First-principles data

1. single-layer NbOI2 with the NbOI2 structure, relaxed from a polar initial structure: r²SCAN+rVV10 (remark: not checked against measurements) thickness between the outermost atomic planes 4.60 Å, in-plane P_2D 113 pC/m, cation effective charge over the full polar displacement 9.6 e